Simulation summary

Li₆SiWO₈ (space group Pm) by PBE → ⟨d⟩ from the W site to its 4 NNs 1.801 Å